First-principles data

optB88-vdW//rev-vdW-DF2 run on the reaction CO2* → CO* + O* on Mo(110) precovered with 7.1 CO per nm², 1.12 nm² cell (remark: not checked against measurements) finished: ΔE of reaction with adsorbates at infinite separation = -1.55 eV
optB88-vdW//rev-vdW-DF2 run on reaction Ru(acac)2(CO)2* + O* → Ru(CH3C(O)CHC(CH2)O)(acac)(CO)2* + OH* on Ru(0001), acac: acetylacetonate (remark: this method puts whole depositions too far uphill) finished: ΔE of reaction with adsorbates at infinite separation = -0.82 eV